DFT results

According to r²SCAN, Zn at the Σ5 (001) twist GB in fcc Rh (0.72 nm² per solute atom) (remark: only its sign was checked against measurements) has a ΔW_sep per solute atom (Rice-Wang), solute at the most stable site of either fracture surface, negative for embrittlement of -0.38 eV and a ΔW_sep per unit area with the solute on its preferred fracture surface, at the most stable site of -0.08 J m⁻².